First-principles data

formula & space group & system & theory & result \\
\hline
tetragonal ZrGeO$_4$ (001) surface & I4$_1$/a & 8.0-Å-thick slab & HSE06@PBE & ionization energy 8.81 eV \\
cubic NbSeBr (001) surface & F$\bar{4}$3m & 10.3-Å-thick slab & PBEsol & avg. NN distance r$_{NN}$ 2.571 Å; distance between the top and bottom atomic planes of the slab 8.139 Å; minimum interatomic distance 2.432 Å \\